Calculated properties

## pair of bare Cu(111) and, as its reference, amorphous Ta₂O₅ with 4.7 OH/nm², initial uptake of tetrakis(tert-butoxo)hafnium with no inhibitor, precursor at 10 Pa
transition-state theory on optB88-vdW//r2SCAN+rVV10 (no better than guessing on published processes) results
remark: r2SCAN+rVV10 missed its lab check on sticking probabilities; first steps on ideal surfaces, not a film's selectivity; one patch of a glass that a learned potential made; the slab has a lower form; this approach missed its lab check on selectivity; uptake on Ta2O5 may be too high
base-10 logarithm of the uptake rate on Cu(111) relative to Ta₂O₅ at 150 °C: -0.5